First-principles data

- rutile nickelous fluoride, +1.6% biaxial (001) strain at constant perpendicular cell length: DFT-PBEsol wavenumber of the lowest-lying optical phonon at the Brillouin zone centre (negative if imaginary) 89.65 cm⁻¹
- barium tellurate in F-43m: DFT-PBE ΔH_f -1.16 eV/atom
- Sr2PdZnSi6 in Cm, at 5 GPa: DFT-PBE unit cell dimension a 10.65 Å, cell length b 4.319 Å, unit-cell parameter c 8.555 Å, density ρ 4.743 g/cm^3, mean NN distance 2.585 Å, minimum distance from Si to its nearest neighbors 2.416 Å
- Ga5AlP2As4 in R3: GFN1-xTB (tight binding) wavenumber of the lowest-lying optical phonon at the Brillouin zone centre (negative if imaginary) 54.69 cm⁻¹
- Mg2Cd2P2BrCl in C2: DFT-PBE (remark: doubtful) directionally averaged hole effective mass (harmonic mean) 0.856 m_0
- BaSnHf2O6 in P4/mmm, at 5 GPa: DFT-PBE (remark: doubtful) calculated VBM–CBM gap 3.17 eV
- CoNiSnSi in P4mm, on the lattice of CoNiGeSi: DFT-PBE (remark: doubtful) electronic density of states near the Fermi level (within about 0.2 eV) 0.462 states/eV per atom
- FePtPdNi in Pmm2, under biaxial strain of +1.2% in the (001) plane: EAM (force field) strain energy per atom 1.577 meV per atom, average in-plane stress (tensile positive) 1.560 GPa
- TiNb7N8 in Pmmm: DFT-PBEsol atomic volume 10.4 Å³/atom
- BaSr2Ti3O9 in Cmmm: MACE-MPA-0 (machine-learned potential) (remark: without LO-TO splitting) highest optical phonon frequency at Γ 763 cm⁻¹
- Al2NP in P-4m2: DFT-PBE atomic volume 15.1 Å³/atom
- Mg5ZnSe6 in P4/mmm: PBE+U+D3(BJ) C13 35.28 GPa, C33 135.4 GPa, C44 44.51 GPa